DFT results

Task: estimate the PBEsol on HSE06 geometries result for the Sn_C-Mg_C complex in diamond (C) (charge +2, spin 1, about C3v symmetry) (remark: such values missed their lab check; probably depends on the cell's size; not corrected for spin contamination).
Answer: zero-field splitting D (spin-spin part only) 605 MHz and size of the zero-field splitting E (spin-spin part only) 0.00 MHz

Q: What does HSE06 give for the F_O-C_O complex in corundum (Al₂O₃) (charge +1, spin 1, about C1 symmetry) (remark: such values missed their lab check; the ground state is unsure; not corrected for spin contamination; values under 150 MHz may be the supercell's)?
A: The zero-field splitting D (spin-spin part only) is 20825 MHz and the size of the zero-field splitting E (spin-spin part only) is 126 MHz.

Q: What does HSE06 give for the Nᵢ-Sc_Ga complex in GaN (charge +1, spin 1, about Cs symmetry) (remark: such values missed their lab check; not corrected for spin contamination; values under 150 MHz may be the supercell's)?
A: The zero-field splitting D (spin-spin part only) is 18693 MHz and the size of the zero-field splitting E (spin-spin part only) is 146 MHz.

Task: estimate the DD-PBE0 on HSE06 geometries result for the N_O-Ca_Y complex in cubic Y₂O₃ (charge +2, spin 1, on the Y site with 6 O at a mean 2.28 Å, about C1 symmetry) (remark: such values missed their lab check; not corrected for spin contamination).
Answer: zero-field splitting D (spin-spin part only) 37918 MHz and size of the zero-field splitting E (spin-spin part only) 266 MHz

Task: estimate the HSE06 result for C on O's site next to Mg on Zr's site in monoclinic ZrO2 (P21/c) (charge 0, spin 1, on the O site with 3 Zr at a mean 2.09 Å, about C1 symmetry) (remark: such values missed their lab check; not corrected for spin contamination; values under 150 MHz may be the supercell's).
Answer: zero-field splitting D (spin-spin part only) 15988 MHz and size of the zero-field splitting E (spin-spin part only) 128 MHz

Task: estimate the HSE06 result for a Be_Si center in 3C-SiC (3C polytype, charge 0, spin 1, about C2v symmetry) (remark: such values missed their lab check; not corrected for spin contamination; D's sign means little).
Answer: zero-field splitting D (spin-spin part only) 1973 MHz and size of the zero-field splitting E (spin-spin part only) 642 MHz